Computed values

Within r2SCAN meta-GGA, B substituting for Ga adjacent to a missing N atom (B_Ga–v_N) in wurtzite gallium nitride (charge +3, Cs symmetry, local vibrational mode: the 6th highest of 9, mostly of atoms other than the defect's B, in a phonon gap) is found to have a proportion of the vibrational mode's kinetic energy carried by an N neighbour 1.52 Å away from the B of the defect (greater share of 2 such neighbours) of 0.40, a proportion of the vibrational mode's kinetic energy carried by an N neighbour 1.52 Å away from the B of the defect (lesser share of 2 such neighbours) of 0.31, a squared amplitude of the normalized mass-weighted eigenvector on a N atom close to the defect of 0.06, a mode kinetic energy fraction on N at 1.53 Å from the defect's B of 0.03 and a fraction of the mode's kinetic energy localized on the defect's B atom of 0.03.